With r2SCAN, we obtain for Cd3ZnO4 (#31) an energy spacing of the two uppermost valence bands of 0.00 eV. Calculations on Na2Pb3CeSe6 (#12) with r2SCAN+rVV10 yield an energy spacing of the two uppermost valence bands of 0.24 eV.